Calculated properties

r2SCAN meta-GGA gives FePd₆Zn₅ in #12 a V/N of 14 A^3/atom.